At the DD-PBE0 on HSE06 geometries level, Mn on Zr's site in monoclinic ZrO2 in P21/c (charge -2, spin 5/2, about C1 symmetry, nucleus: Zr with 7 O at 1.97 to 2.33 Å, 3.85 Å from the atom with the most spin) (remark: not checked against measurements) shows a quadrupole coupling eQVzz/h of ⁹¹Zr of -21.7 MHz.

According to r2SCAN ΔSCF on r2SCAN+rVV10 geometries, an N atom (in C11H24HfN3, which has no bond to the surface; bonded to 2 C and Hf; one of 2 alike) of reacted HfCp(NMe2)3 (turned into C11H24HfN3 (with H from the slab, with no bond to the surface)) on (111)-oriented TiN with O on every N site of the next growth layer and H attached to one of every three such O atoms (coverage 0.62 per nm²) (remark: its lab check passed, but had no case like this; an idealized termination; other products may be lower; the hole is probably overscreened in this small cell; a charge-transfer final state, so the main line may lie higher) has a core-level N 1s binding energy (from the Fermi level, calibrated to one measured line) of 399.72 eV, a core-level N 1s binding-energy shift (relative to the substrate's own line) of 2.50 eV and a final-state (screening) part of the N 1s shift (relative to the substrate's own line) of 1.56 eV.

According to hybrid DFT (HSE06), platinum replacing lead in rock-salt lead sulfide (with the pure elements as reservoirs) (remark: a hybrid suits this metal reservoir poorly; not checked against measurements) has a formation energy with Fermi level in mid gap of 1.52 eV, a most stable charge with Fermi level in mid gap of -2 e, a formation energy with Fermi level at valence band top (charge +2) of 1.43 eV, a formation energy with Fermi level at valence band top (charge 0) of 1.54 eV and a formation energy with Fermi level at valence band top (charge -2) of 2.32 eV.

According to DFT (r2SCAN), an extra Mn atom in amorphous Al2O3 (charge 0, mean over cells) (remark: not checked against measurements; a learned potential made the glass; charge or spin leaves the guest in some cells; an electronic state is unsure; a lower path may be missing) has a barrier to migrate 10 Å from its lowest site of 2.56 eV.

At the HSE06 (relaxed in HSE06) level, oxygen vacancy in amorphous In–Ga–Sn–O (In:Ga:Sn = 1:1:1) (11 sampled sites that can trap electrons, Fermi level at the conduction band minimum) (remark: a learned potential made the glass; not checked against measurements) shows a share of sites whose stable charge is +2 of 73 % and a share of sites whose stable charge is 0 of 27 %.

At the LAK on r2SCAN geometries level, an O atom (bonded to 2 In and 1 Ga at 1.86 to 2.18 Å) in amorphous In-Ga-O with In:Ga = 1:1 (defect-free, quenched sample 5) (remark: such values missed their lab check; a learned potential made the glass) shows a quadrupole coupling C_Q of ¹⁷O of 5.00 MHz.

At the r2SCAN on HSE06 geometries level, interstitial iridium in α-quartz silica (charge +2, spin 1/2, about C1 symmetry, nucleus: O with 2 Si at 1.63 to 1.66 Å and 1 Ir at 2.47 Å, 2.47 Å from the atom with the most spin) shows a net spin on the atom (in its Voronoi cell) of 0.079 electrons.

At the hybrid DFT (HSE06) level, a single nitrogen vacancy near the interface of fully strained Al₀.₅Ga₀.₅N on (0001)-oriented GaN (4.2 Å into the GaN from interface 1, the Ga face, (0001), of GaN against Al0.5Ga0.5N, at a site bonded to 4 Ga) (remark: one site in one model; this method missed its lab check) shows a vertical level above valence band of GaN (charge +1 to 0) of 3.76 eV, a relaxation energy after the vertical transition (charge +1 to 0) of 0.66 eV, a vertical level above valence band of GaN (charge 0 to +1) of 2.29 eV, a relaxation energy after the vertical transition (charge 0 to +1) of 0.82 eV and a mass-weighted displacement ΔQ between the charge states (+1/0) of 3.2 amu^½ Å.

At the G0W0@ωB97X-D3(BJ)//ωB97X-D3(BJ) level, gaseous SnCl2(CO) (name: carbonyldichlorotin) shows a binding energy of occupied level 1 (counted from the highest, with levels of like energy grouped) of 9.9 eV.

At the DFT (r2SCAN) level, an O atom (bonded to 3 In and 1 Zn; 3.01 Å from the defect) at interstitial H (charge -1; as H on metal; nearest metals In at 1.8 Å, In at 1.9 Å, Zn at 2.7 Å, Zn at 3.0 Å and In at 3.2 Å) in amorphous phase of In-Ga-Zn-O with 2:1:1 cation stoichiometry (remark: not checked against measurements; a learned potential made the glass; usually not the lowest form at this charge; without the cell's charged background, about 0.2 eV higher per unit of positive charge; with the core hole its sign may differ) shows an initial-state O 1s binding-energy shift (relative to its element's mean in the defect-free film) of -0.01 eV and an initial-state O 1s binding-energy shift (relative to the same atom without the defect) of 0.12 eV.

According to DD-RSH-CAM, Sr on Y's site in YAG (Y3Al5O12) in Ia-3d (remark: a charge may not be stable; this method missed its lab check on levels) has an emission width at 300 K (electron capture at charge 0) of 0.80 eV.

According to DD-r2SCAN, sodium replacing calcium neighboring yttrium replacing calcium in fluorite calcium fluoride (in its lowest form at each charge) (remark: not checked against measurements) has a transition level above valence band (+1/0) of 2.85 eV, a pressure coefficient of the transition level's height above the valence band (+1/0) of -7 meV/GPa and a pressure coefficient of the transition level's depth below the conduction band (+1/0) of 78 meV/GPa.

According to RPBE//r2SCAN+rVV10, the removal of one surface atom as Ni(g) on initially bare NiSi(010) surface (Pnma, shortest axis b) at an adsorbed N coverage of 0.9 nm⁻² (1.13 nm² cell) (remark: not checked against measurements; a rebuilt layer, which a real surface needn't reach; an upper bound; the starting surface has a lower form) has a removal energy (at the easiest site found, with any ligands taken from the surface) of 5.41 eV.

At the DD-PBE0 on HSE06 geometries level, sulfur replacing carbon neighboring vanadium replacing silicon in 4H-silicon carbide (4H polytype, charge 0, spin 3/2, on the quasi-cubic site of C and the quasi-cubic site of Si, about Cs symmetry, nucleus: Si with 4 C at 1.83 to 1.93 Å, 2.68 Å from the atom with the most spin) (remark: the isotropic part lacks core polarization) shows an isotropic ²⁹Si hyperfine coupling a of -8.56 MHz and an axial ²⁹Si hyperfine coupling b (A∥ = a + 2b) of -0.62 MHz.

At the HISS level, interstitial N in wurtzite AlN in P63mc (net spin 2 μB at charge +1 and 1 μB at charge 0) shows a mass-weighted displacement ΔQ between the charge states (+1/0) of 2.02 amu^½ Å and a largest displacement of an atom between the charge states (+1/0) of 0.36 Å.

At the RPBE level, diffusion of the interstitial H along the Σ5 (310)[001] symmetric tilt grain boundary in fluorite CoSi2 (remark: not checked against measurements) shows a migration barrier (along [001]) of 0.74 eV, a migration barrier (along [1-30]) of 0.99 eV, a migration barrier in the easiest direction minus the bulk's of 0.52 eV and a migration barrier in the easiest direction minus the bulk's, plus the segregation energy of -0.18 eV.